Computed values

[r2SCAN] Ba2YOsO6 (space group Fm-3m): formation energy from the elements = -2.78 eV per atom
[PBE] cotunnite-type SrH2 (space group Pnma): formation energy from the elements = -0.54 eV per atom [experiment: formation enthalpy = -42.3 kcal/mol (distorted PbCl2 type)]
[r2SCAN+U] CuMnMoO5 (space group C2/c): formation energy from the elements = -1.64 eV per atom
[r2SCAN] RbBF4 (space group Pnma): formation energy from the elements = -3.25 eV per atom [experiment: formation enthalpy = -1880 kJ/mol]
[r2SCAN] LiY2S2F3 (space group P4mm): formation energy from the elements = -3.27 eV per atom
[r2SCAN] Ta3B3C (space group Cmcm): formation energy from the elements = -0.76 eV per atom
[r2SCAN+U] Al3VO6 (space group R3): formation energy from the elements = -3.15 eV per atom
[r2SCAN+rVV10] Os3Si4As3 (space group Im-3m): formation energy from the elements = -0.24 eV per atom
[r2SCAN+rVV10] Tl2Cd3(CN2)4 (space group P-3m1): formation energy from the elements = 0.00 eV per atom
[r2SCAN] Cu6ScO8 (space group Fm-3m): formation energy from the elements = -1.24 eV per atom
[r2SCAN] YNi7Al4 (space group P4/mmm): formation energy from the elements = -0.51 eV per atom
[r2SCAN+rVV10] HgSc2Se4 (space group Fd-3m): formation energy from the elements = -1.47 eV per atom
[PBE] K2SnBi2 (space group Ibam): formation energy from the elements = -0.28 eV per atom
[r2SCAN+U] NiScO3 (space group Cmcm): formation energy from the elements = -2.34 eV per atom
[r2SCAN+rVV10] NbReO6 (space group P4mm): formation energy from the elements = -2.19 eV per atom
[PBE] MgBe4CN2 (space group R-3m): formation energy from the elements = -0.72 eV per atom
[r2SCAN] spinel Mg2GeO4: formation energy from the elements = -2.58 eV per atom
[PBE] sulvanite Cu3TaTe4: formation energy from the elements = -0.26 eV per atom
[r2SCAN+rVV10] SrCaSb (space group Pnma): formation energy from the elements = -1.04 eV per atom
[PBE] Cs2BaEuCl6 (space group Cmc21): formation energy from the elements = -2.30 eV per atom
[r2SCAN] Ca3Ni9Zn4In2 (space group Amm2): formation energy from the elements = -0.24 eV per atom
[PBE] cubic FeS2: formation energy from the elements = -0.53 eV per atom [experiment: formation enthalpy = -178.2 kJ/mol, or -0.6156 eV/atom (pyrite, 298 K)]
[r2SCAN+U] Sr2CuWO6 (space group I4/m): formation energy from the elements = -2.50 eV per atom
[r2SCAN+rVV10] CsSn2Br4Cl (space group I4/mcm): formation energy from the elements = -1.25 eV per atom